| Formula | Case | Method | Remark | Result |
|---|---|---|---|---|
| HF₂⁻-mediated Ge–O bond scission in the GeO₂ model cluster Ge(OH)₃-OGe(OH)₃ in water | 1 M etchant, no further explicit water, associative path | r²SCAN-D4/SMD//B3LYP-D4 | this method missed its lab check; with so few waters the separated reactants lie too high, so the etchant seems too reactive | Gibbs energy change ΔG for forming the prereaction complex from the separated reactants at 25 °C -29.2 kJ/mol; relative Gibbs energy of TS1 (Ge-F formation, 25 °C, separated reactants taken as zero) -12.9 kJ/mol; ΔG_IM relative to the sum of the isolated reactants (adduct intermediate, T = 25 °C) -24.5 kJ/mol; ΔG(separated reactants → product complex) at 25 °C -49.3 kJ/mol |
| the aqueous cleavage of the Si-N bond of Si(OSi(OH)3)(OH)2-NHSiH3 (a cluster model of nitride with silica on it) by HF | 3 further explicit waters, etchant at 1 mol/L, associative path | PBE0-D3(BJ)/SMD//B3LYP-D4 | this method missed its lab check | Gibbs energy change ΔG for forming the prereaction complex from the separated reactants at 25 °C 10.8 kJ/mol |
| germanium Ge-Ge bond oxidation (aqueous, oxidizer Br₂, cluster model GeH₂(GeH₃)-GeH₃) | oxidation in a single elementary step, 1 molar etchant, 3 more waters included explicitly | ωB97M-V/SMD//B3LYP-D4 | this method missed its lab check | Gibbs energy change ΔG for forming the prereaction complex from the separated reactants at 25 °C 51.8 kJ/mol; Gibbs energy of the transition state relative to the separated reactants (2 Ge-Br bonds form, Ge-Ge breaks and Br-Br breaks, 25 °C) 103.8 kJ/mol; ΔG(separated reactants → product complex) at 25 °C -194.8 kJ/mol |
| the aqueous cleavage of the Si-O bond of Si(CH3)2(OH)-OSi(OH)3 (a cluster model of a low-k organosilicate) by HF with H3O⁺ | 3 further explicit waters, etchant at 1 mol/L, its parts already together, direct path with no adduct | LC-ωPBE-D3(BJ)/SMD//B3LYP-D4 | this method missed its lab check | Gibbs energy change ΔG for forming the prereaction complex from the separated reactants at 25 °C 13.5 kJ/mol; ΔG(separated reactants → product complex) at 25 °C 9.3 kJ/mol |
| NH₃-facilitated water attack on cluster-modeled SiCN (Si(CH₂SiH₃)(OH)₂-NHSiH₃) with Si-N bond rupture in an aqueous medium | 3 extra explicit H2O, [etchant] = 1 M, associative pathway | LC-ωPBE-D3(BJ)/SMD//B3LYP-D4 | this method missed its lab check | Gibbs energy change ΔG for forming the prereaction complex from the separated reactants at 25 °C 17.5 kJ/mol; ΔG at 25 °C from the separated reactants to the first transition state (Si–O bond formation with hydrogen transfer) 64.1 kJ/mol; relative Gibbs energy of intermediate 1 (adduct, 25 °C, separated reactants = 0) 60.1 kJ/mol; Gibbs free energy of the second transition state (H transfer) relative to the separated reactants at 25 °C 72.1 kJ/mol; G_rel of intermediate 2 (adduct, 25 °C, reference: reactants at infinite separation) 35.6 kJ/mol; ΔG(separated reactants → product complex) at 25 °C -14.1 kJ/mol |
| GeH₂(GeH₃)-H + H₂O₂ + HF in water, oxidation at the Ge-H bond (cluster model of germanium) | 3 additional explicit water molecules, 1 M preassociated etchant, single-step oxidation | r²SCAN-D4/SMD//B3LYP-D4 | this method missed its lab check | Gibbs energy change ΔG for forming the prereaction complex from the separated reactants at 25 °C 23.6 kJ/mol; Gibbs energy of the transition state relative to the separated reactants (Ge-O forms, H-O forms, Ge-H breaks, O-O breaks and H transfer, 25 °C) 84.4 kJ/mol; ΔG(separated reactants → product complex) at 25 °C -341.6 kJ/mol |
| neutral Si–N hydrolysis of SiF₃-N(SiH₃)₂ (Si3N4 cluster model) in water | model with 2 extra explicit waters, reacting associatively in pure water | LC-ωPBE-D3(BJ)/SMD//B3LYP-D4 | this method missed its lab check | Gibbs energy change ΔG for forming the prereaction complex from the separated reactants at 25 °C 31.6 kJ/mol; relative Gibbs energy of TS1 (Si-O formation, 25 °C, separated reactants taken as zero) 34.5 kJ/mol; relative Gibbs energy of intermediate 1 (adduct, 25 °C, separated reactants = 0) 6.3 kJ/mol; ΔG_TS2 relative to the free reactants (Si-O bond forming, T = 25 °C) 43.3 kJ/mol; G_rel of intermediate 2 (adduct, 25 °C, reference: reactants at infinite separation) 29.1 kJ/mol; Gibbs energy ΔG at 25 °C of transition state 3 (silicon–oxygen bond cleavage accompanied by hydrogen transfer) referenced to infinitely separated reactants 44.6 kJ/mol |
| aqueous cleavage of the Hf-O bond of Hf(OH)₃-OY(OH)₂(H₂O) (a cluster model of doped or mixed HfO₂) by H₃PO₄ | 3 additional explicit water molecules, 1 M etchant, pathway in which the metal first binds the incoming group | PBE0-D3(BJ)/SMD//B3LYP-D4 | this method missed its lab check; includes the metal's uptake of water; the metal may hold too few waters; forms with a further bridge, which can be much lower, were left out | Gibbs energy change ΔG for forming the prereaction complex from the separated reactants at 25 °C -141.5 kJ/mol; relative Gibbs energy of TS1 (Hf-O formation, 25 °C, separated reactants taken as zero) -113.6 kJ/mol; free energy of intermediate 1 (bond not yet cleaved, new ligand other than water bound to the metal) at 25 °C with respect to the separated reactants -165.5 kJ/mol; ΔG(separated reactants → Int2) at 25 °C, with the bond still intact and a new ligand other than water on the metal -145.2 kJ/mol; relative Gibbs energy of TS3 (Hf-O scission, 25 °C, separated reactants = 0) -129.7 kJ/mol; ΔG(separated reactants → product complex) at 25 °C -144.6 kJ/mol |
| the aqueous oxidation of the Ge-H bond of Ge(GeH3)(SiH3)2-H (a cluster model of SiGe) by H2O2 | 3 further explicit waters, etchant at 1 mol/L, one-step oxidation | r²SCAN-D4/SMD//B3LYP-D4 | this method missed its lab check | Gibbs energy change ΔG for forming the prereaction complex from the separated reactants at 25 °C 28.1 kJ/mol; Gibbs energy of the transition state relative to the separated reactants (Ge-O forms, H-O forms, Ge-H breaks, O-O breaks and H transfer, 25 °C) 85.2 kJ/mol; ΔG(separated reactants → product complex) at 25 °C -327.4 kJ/mol |
| the aqueous cleavage of the Si-Si bond of SiH2-SiH2 in the ring SiH2(SiH2)5 (a cluster model of amorphous silicon) by HF | 3 further explicit waters, etchant at 1 mol/L, associative path | ωB97M-V/C-PCM//B3LYP-D4 | this method missed its lab check | Gibbs energy change ΔG for forming the prereaction complex from the separated reactants at 25 °C 35.6 kJ/mol; ΔG_IM relative to the sum of the isolated reactants (adduct intermediate, T = 25 °C) 99.1 kJ/mol; G_TS2 − ΣG(isolated reactants) at 25 °C (cleavage of the Si–Si bond and transfer of H) 110.5 kJ/mol; ΔG(separated reactants → product complex) at 25 °C -41.8 kJ/mol |
| the aqueous cleavage of the In-N bond of In(OH)F(H2O)-NHIn(OH)2(H2O) (a cluster model of InN) by OH⁻ | 3 further explicit waters, etchant at 1 mol/L, hydrolysis | LC-ωPBE-D3(BJ)/SMD//B3LYP-D4 | this method missed its lab check; includes the metal's uptake of water; the metal may hold too few waters; forms with a further bridge, which can be much lower, were left out | Gibbs energy change ΔG for forming the prereaction complex from the separated reactants at 25 °C -43.6 kJ/mol; ΔG(separated reactants → product complex) at 25 °C -60.6 kJ/mol |
| cleavage of the Si–O bond in Si(OSiH₃)(CH₃)₂-OSiH₃, a molecular model of low-k organosilicate glass, by the F⁻ ion in water | 3 extra explicit H2O, [etchant] = 1 M, associative pathway | LC-ωPBE-D3(BJ)/SMD//B3LYP-D4 | this method missed its lab check | Gibbs energy change ΔG for forming the prereaction complex from the separated reactants at 25 °C 41.1 kJ/mol; ΔG_IM relative to the sum of the isolated reactants (adduct intermediate, T = 25 °C) 76.2 kJ/mol; Gibbs free energy of TS2 (Si–O bond cleavage) relative to the separated reactants at 25 °C 93.9 kJ/mol; ΔG(separated reactants → product complex) at 25 °C 63.6 kJ/mol |
| the aqueous cleavage of the Si-O bond of SiF3-OAl(OH)2(H2O) (a cluster model of a silicate of Al) by water (helped by H3PO4) | 3 further explicit waters, etchant at 1 mol/L, associative path | ωB97M-V/SMD//B3LYP-D4 | this method missed its lab check; includes the metal's uptake of water; the metal may hold too few waters; forms with a further bridge, which can be much lower, were left out | Gibbs energy change ΔG for forming the prereaction complex from the separated reactants at 25 °C -35.1 kJ/mol; ΔG at 25 °C from the separated reactants to the first transition state (Si–O bond formation with hydrogen transfer) -8.9 kJ/mol; relative Gibbs energy of intermediate 1 (adduct, 25 °C, separated reactants = 0) -32.4 kJ/mol; Gibbs free energy of TS2 (Si–O bond formation with H transfer) relative to the separated reactants at 25 °C 10.2 kJ/mol; G_rel of intermediate 2 (adduct, 25 °C, reference: reactants at infinite separation) -27.8 kJ/mol; Gibbs free energy of the third intermediate (adduct) relative to the separated reactants at 25 °C -24.3 kJ/mol |
| OH⁻-mediated Zr–O bond scission in the ZrO₂ model cluster Zr(OH)₃-OZr(OH)₃ in water | explicit solvation by 2 extra waters, 1 molar etchant, hydrolytic mechanism | LC-ωPBE-D3(BJ)/SMD//B3LYP-D4 | this method missed its lab check; includes the metal's uptake of water; the metal may hold too few waters; forms with a further bridge, which can be much lower, were left out | Gibbs energy change ΔG for forming the prereaction complex from the separated reactants at 25 °C -90.8 kJ/mol; Gibbs energy of the activated complex for zirconium–oxygen bond rupture minus that of the isolated reactants at 25 °C -43.4 kJ/mol; ΔG(separated reactants → product complex) at 25 °C -56.6 kJ/mol |
| the aqueous cleavage of the Si-O bond of Si(OH)2F-OSi(OH)3 (a cluster model of SiO2) by water | no further explicit waters, etchant at 1 mol/L, associative path | ωB97M-V/SMD//B3LYP-D4 | this method missed its lab check | Gibbs energy change ΔG for forming the prereaction complex from the separated reactants at 25 °C 3.6 kJ/mol; relative Gibbs energy of TS1 (Si-O formation, 25 °C, separated reactants taken as zero) 41.4 kJ/mol; ΔG_IM relative to the sum of the isolated reactants (adduct intermediate, T = 25 °C) 37.5 kJ/mol; G_rel of transition state 2 (H transfer and Si–O bond rupture, 25 °C, zero at the isolated reactants) 127.2 kJ/mol; ΔG(separated reactants → product complex) at 25 °C 29.7 kJ/mol |
| Si–O bond-breaking reaction of the HF₂⁻ anion with the tin silicate cluster SiF₃-OSn(OH)₃ in water | 3 extra explicit H2O, [etchant] = 1 M, associative pathway | r²SCAN-D4/SMD//B3LYP-D4 | this method missed its lab check; includes the metal's uptake of water; the metal may hold too few waters; forms with a further bridge, which can be much lower, were left out | Gibbs energy change ΔG for forming the prereaction complex from the separated reactants at 25 °C -66.0 kJ/mol; free energy of activation from the separated reactants to the first transition state at 25 °C (Si–F bond formation with 2 hydrogen transfers) -52.0 kJ/mol; relative Gibbs energy of intermediate 1 (adduct, 25 °C, separated reactants = 0) -73.2 kJ/mol; Gibbs free energy change from the isolated reactants to the second transition state (involving 2 H transfers) at 25 °C -58.1 kJ/mol; G_rel of intermediate 2 (adduct, 25 °C, reference: reactants at infinite separation) -70.3 kJ/mol; G(TS3) − ΣG(isolated reactants) for Si–O bond making with H transfer at 25 °C -48.7 kJ/mol |
| the aqueous cleavage of the Si-Si bond of SiH(OH)-Si on an edge of a ten-atom cage cut from silicon and capped with H, as on a (100) face (a cluster model of silicon) by water (helped by NH3) | 3 further explicit waters, etchant at 1 mol/L, direct path with no adduct | PBE0-D3(BJ)/SMD//B3LYP-D4 | this method missed its lab check | Gibbs energy change ΔG for forming the prereaction complex from the separated reactants at 25 °C 6.5 kJ/mol; free energy of the first transition state (Si–O bond formation, Si–Si bond breaking and hydrogen transfer) with respect to the isolated reactants at 25 °C 41.3 kJ/mol; relative free energy of the post-cleavage intermediate carrying a new group on its center (25 °C, sum of isolated reactants set to zero) 17.7 kJ/mol; Gibbs free energy of the second transition state (H transfer) relative to the separated reactants at 25 °C 30.5 kJ/mol; ΔG(separated reactants → product complex) at 25 °C -45.4 kJ/mol |
| aqueous cleavage of the Ge-O bond of Ge(GeH3)2(OH)-OGeH3 (a cluster model of germanium's native oxide) by H2O2 (keeping its O-O bond) | 3 extra explicit H2O, [etchant] = 1 M, associative pathway | r²SCAN-D4/SMD//B3LYP-D4 | this method missed its lab check | Gibbs energy change ΔG for forming the prereaction complex from the separated reactants at 25 °C 8.5 kJ/mol; relative Gibbs energy of intermediate 1 (adduct, 25 °C, separated reactants = 0) 68.7 kJ/mol; G_rel of intermediate 2 (adduct, 25 °C, reference: reactants at infinite separation) 66.4 kJ/mol; free-energy change from the separated reactants to the third transition state at 25 °C (breaking of the Ge-O bond and transfer of 2 H) 66.4 kJ/mol; ΔG(separated reactants → product complex) at 25 °C 11.3 kJ/mol |
| Si-O bond breaking by the HF/H₃O⁺ pair in the water-solvated Si(CH₃)F₂-OSiH₃ cluster model of a low-dielectric-constant organosilicate | 3 additional explicit water molecules, 1 M preassociated etchant, associative pathway | LC-ωPBE-D3(BJ)/SMD//B3LYP-D4 | this method missed its lab check | Gibbs energy change ΔG for forming the prereaction complex from the separated reactants at 25 °C 40.7 kJ/mol; ΔG at 25 °C from the separated reactants to the first transition state (Si–F bond formation with hydrogen transfer) 69.7 kJ/mol; relative Gibbs energy of intermediate 1 (adduct, 25 °C, separated reactants = 0) 66.3 kJ/mol; Gibbs free energy change from the isolated reactants to the second transition state (involving 2 H transfers) at 25 °C 63.5 kJ/mol; G_rel of intermediate 2 (adduct, 25 °C, reference: reactants at infinite separation) 52.7 kJ/mol; relative Gibbs energy of TS3 (Si-O scission, 25 °C, separated reactants = 0) 63.1 kJ/mol |
| aqueous-phase rupture of the Si–O linkage by H₃PO₄ in titanium silicate modeled as the cluster SiF₃-OTi(OH)₃ | 3 extra explicit H2O, [etchant] = 1 M, associative pathway | LC-ωPBE-D3(BJ)/SMD//B3LYP-D4 | this method missed its lab check; includes the metal's uptake of water; the metal may hold too few waters; forms with a further bridge, which can be much lower, were left out | Gibbs energy change ΔG for forming the prereaction complex from the separated reactants at 25 °C -7.5 kJ/mol; relative Gibbs energy of TS1 (Si-O formation, 25 °C, separated reactants taken as zero) 16.0 kJ/mol; relative Gibbs energy of intermediate 1 (adduct, 25 °C, separated reactants = 0) -11.4 kJ/mol; Gibbs free energy change from the isolated reactants to the second transition state (involving 2 H transfers) at 25 °C 17.1 kJ/mol; G_rel of intermediate 2 (adduct, 25 °C, reference: reactants at infinite separation) 3.1 kJ/mol; ΔG(separated reactants → product complex) at 25 °C 9.8 kJ/mol |
| B-O cleavage by aqueous HF₂⁻ etchant in a B(OH)₂-OSi(OH)₃ cluster model of BSG (borosilicate glass) | 4 extra explicit H2O, [etchant] = 1 M, associative pathway | ωB97M-V/SMD//B3LYP-D4 | this method missed its lab check | Gibbs energy change ΔG for forming the prereaction complex from the separated reactants at 25 °C 5.0 kJ/mol; ΔG at 25 °C from the separated reactants to the first transition state (B–F bond formation with hydrogen transfer) 37.4 kJ/mol; ΔG_IM relative to the sum of the isolated reactants (adduct intermediate, T = 25 °C) -0.3 kJ/mol; G_rel of transition state 2 (H transfer and B–O bond rupture, 25 °C, zero at the isolated reactants) 31.7 kJ/mol; ΔG(separated reactants → product complex) at 25 °C 13.3 kJ/mol |
| Ge(OH)₃-OSiH₃ + H₃O⁺ acid hydrolysis reaction (aqueous, Ge-O cleavage, SiGe oxide cluster model) | 4 extra explicit H2O, [etchant] = 1 M, associative pathway | PBE0-D3(BJ)/SMD//B3LYP-D4 | this method missed its lab check; probably too high, as the hydronium must stay beside the bond | Gibbs energy change ΔG for forming the prereaction complex from the separated reactants at 25 °C 18.0 kJ/mol; relative Gibbs energy of TS1 (Ge-O formation, 25 °C, separated reactants taken as zero) 41.5 kJ/mol; relative Gibbs energy of intermediate 1 (adduct, 25 °C, separated reactants = 0) 40.1 kJ/mol; Gibbs free energy of the second transition state (H transfer) relative to the separated reactants at 25 °C 49.5 kJ/mol; G_rel of intermediate 2 (adduct, 25 °C, reference: reactants at infinite separation) 46.0 kJ/mol; Gibbs free energy of the third intermediate (adduct) relative to the separated reactants at 25 °C 52.0 kJ/mol |
| aqueous-phase reaction of HF plus H₃O⁺ with the germanium silicate model cluster GeF₃–OSi(OH)₃ that breaks the Ge–O bond | 3 additional explicit water molecules, 1 M preassociated etchant, associative pathway | ωB97M-V/C-PCM//B3LYP-D4 | this method missed its lab check | Gibbs energy change ΔG for forming the prereaction complex from the separated reactants at 25 °C 31.0 kJ/mol; relative Gibbs energy of intermediate 1 (adduct, 25 °C, separated reactants = 0) -6.1 kJ/mol; ΔG_TS2 relative to the free reactants (Ge-O bond forming, T = 25 °C) 10.0 kJ/mol; G_rel of intermediate 2 (adduct, 25 °C, reference: reactants at infinite separation) -15.6 kJ/mol; ΔG(TS3, H transfer) vs. separated reactants at 25 °C -13.5 kJ/mol; Gibbs free energy of the third intermediate (adduct) relative to the separated reactants at 25 °C -21.4 kJ/mol |
| reaction of water with Si(SiH₃)₃-Br (a cluster model for silicon previously etched with a halogen) that breaks the Si-Br bond in aqueous solution | model with 4 extra explicit waters, reacting associatively in pure water | ωB97M-V/C-PCM//B3LYP-D4 | this method missed its lab check | Gibbs energy change ΔG for forming the prereaction complex from the separated reactants at 25 °C 26.3 kJ/mol; ΔG_IM relative to the sum of the isolated reactants (adduct intermediate, T = 25 °C) 11.1 kJ/mol; ΔG(separated reactants → product complex) at 25 °C -0.8 kJ/mol |
| aqueous-phase reaction of HF plus H₃PO₄ with the low-k SiCOH model cluster Si(CH₃)₂(OH)–OSi(OH)₃ that breaks the Si–O bond | 3 additional explicit water molecules, 1 M preassociated etchant, associative pathway | ωB97M-V/C-PCM//B3LYP-D4 | this method missed its lab check | Gibbs energy change ΔG for forming the prereaction complex from the separated reactants at 25 °C 21.2 kJ/mol; free energy of activation from the separated reactants to the first transition state at 25 °C (Si–F bond formation with 3 hydrogen transfers) 92.9 kJ/mol; relative Gibbs energy of intermediate 1 (adduct, 25 °C, separated reactants = 0) 63.6 kJ/mol; G_rel of intermediate 2 (adduct, 25 °C, reference: reactants at infinite separation) 78.9 kJ/mol; ΔG(separated reactants → product complex) at 25 °C 4.4 kJ/mol |
| oxidative attack of aqueous H₂O₂, together with NH₃, on the Ge–Si bond of the SiGe model cluster Ge(SiH₃)₂(OH)-SiH₃ | stepwise oxidation mechanism, with 3 additional explicit waters, etchant as a preformed complex at 1 M | ωB97M-V/SMD//B3LYP-D4 | this method missed its lab check | Gibbs energy change ΔG for forming the prereaction complex from the separated reactants at 25 °C 17.5 kJ/mol; ΔG at 25 °C from the separated reactants to the first transition state (Si–O bond formation with hydrogen transfer) 49.3 kJ/mol; Gibbs energy of the uncleaved intermediate referenced to infinitely separated reactants at 25 °C 41.4 kJ/mol; Gibbs energy of the second transition state relative to the separated reactants (Ge-O forms, Ge-Si breaks and O-O breaks, 25 °C) 55.8 kJ/mol; ΔG(separated reactants → product complex) at 25 °C -413.7 kJ/mol |
| the aqueous cleavage of the Ge-Ge bond of GeH2(GeH3)-GeH3 (a cluster model of germanium) by F⁻ | no further explicit waters, etchant at 1 mol/L, direct path with no adduct | DLPNO-CCSD(T)/CBS//B3LYP-D4 plus ωB97M-V/SMD solvation | this method missed its lab check; with so few waters the separated reactants lie too high, so the etchant seems too reactive | Gibbs energy change ΔG for forming the prereaction complex from the separated reactants at 25 °C 17.3 kJ/mol; ΔG(separated reactants → product complex) at 25 °C 60.3 kJ/mol |
| the aqueous cleavage of the Ga-Sb bond of GaCl2(H2O)-SbH2 (a cluster model of GaSb) by H3PO4 | 3 further explicit waters, etchant at 1 mol/L, a path on which the metal first binds the new group | r²SCAN-D4/SMD//B3LYP-D4 | this method missed its lab check; includes the metal's uptake of water; the metal may hold too few waters | Gibbs energy change ΔG for forming the prereaction complex from the separated reactants at 25 °C 1.8 kJ/mol; Gibbs energy of the first transition state relative to the separated reactants (Ga-O forms, Ga-O breaks and 2 H transfers, 25 °C) 24.8 kJ/mol; free energy of intermediate 1 (bond not yet cleaved, new ligand other than water bound to the metal) at 25 °C with respect to the separated reactants -23.8 kJ/mol; Gibbs free energy change from the isolated reactants to the second transition state (involving 2 H transfers) at 25 °C 55.1 kJ/mol; ΔG(separated reactants → Int2) at 25 °C, with the bond still intact and a new ligand other than water on the metal 26.2 kJ/mol; Gibbs energy of the third transition state relative to the separated reactants (Ga-O forms and Ga-Sb breaks, 25 °C) 49.1 kJ/mol |
| the aqueous cleavage of the Si-N bond of Si(NHSiH3)(NH2)2-NH2 (a cluster model of silicon nitride) by HO2⁻ (keeping its O-O bond) | 3 further explicit waters, etchant at 1 mol/L, associative path | ωB97M-V/SMD//B3LYP-D4 | this method missed its lab check | Gibbs energy change ΔG for forming the prereaction complex from the separated reactants at 25 °C 20.0 kJ/mol; relative Gibbs energy of TS1 (Si-O formation, 25 °C, separated reactants taken as zero) 38.9 kJ/mol; relative Gibbs energy of intermediate 1 (adduct, 25 °C, separated reactants = 0) 35.2 kJ/mol; Gibbs free energy of the second transition state (H transfer) relative to the separated reactants at 25 °C 37.5 kJ/mol; G_rel of intermediate 2 (adduct, 25 °C, reference: reactants at infinite separation) 10.5 kJ/mol; relative Gibbs energy of TS3 (Si-N scission, 25 °C, separated reactants = 0) 10.7 kJ/mol |
| aqueous cleavage of the Si-O bond of Si(CH3)2(OH)-OH (a cluster model of a low-k organosilicate) by OH⁻ | 3 extra explicit H2O, [etchant] = 1 M, associative pathway | ωB97M-V/C-PCM//B3LYP-D4 | this method missed its lab check | Gibbs energy change ΔG for forming the prereaction complex from the separated reactants at 25 °C -2.7 kJ/mol; relative Gibbs energy of TS1 (Si-O formation, 25 °C, separated reactants taken as zero) 61.5 kJ/mol; ΔG_IM relative to the sum of the isolated reactants (adduct intermediate, T = 25 °C) 52.5 kJ/mol; Gibbs free energy of TS2 (Si–O bond cleavage) relative to the separated reactants at 25 °C 60.5 kJ/mol; ΔG(separated reactants → product complex) at 25 °C -4.1 kJ/mol |
| the aqueous cleavage of the Si-O bond of Si(C6H5)(OH)2-OSiH3 (a cluster model of a low-k film or a silane's monolayer) by HF | 3 further explicit waters, etchant at 1 mol/L, associative path | LC-ωPBE-D3(BJ)/SMD//B3LYP-D4 | this method missed its lab check | Gibbs energy change ΔG for forming the prereaction complex from the separated reactants at 25 °C 9.5 kJ/mol; relative Gibbs energy of TS1 (Si-F formation, 25 °C, separated reactants taken as zero) 53.9 kJ/mol; relative Gibbs energy of intermediate 1 (adduct, 25 °C, separated reactants = 0) 45.6 kJ/mol; G_rel of intermediate 2 (adduct, 25 °C, reference: reactants at infinite separation) 39.8 kJ/mol; relative Gibbs energy of TS3 (Si-O scission, 25 °C, separated reactants = 0) 45.4 kJ/mol; ΔG(separated reactants → product complex) at 25 °C 11.9 kJ/mol |
| oxidative attack of aqueous ClO⁻ on the Si–H bond of SiH₃-H | microsolvated by 3 additional H2O, c(etchant) = 1 mol/L, oxidation in multiple steps | PBE0-D3(BJ)/SMD//B3LYP-D4 | this method missed its lab check | Gibbs energy change ΔG for forming the prereaction complex from the separated reactants at 25 °C 35.6 kJ/mol; ΔG_IM relative to the sum of the isolated reactants (adduct intermediate, T = 25 °C) 50.5 kJ/mol; relative free energy of the second TS (reference: separated reactants), H–O bond forming as the Si–H and O–Cl bonds break, 25 °C 75.2 kJ/mol; ΔG(separated reactants → product complex) at 25 °C -372.9 kJ/mol |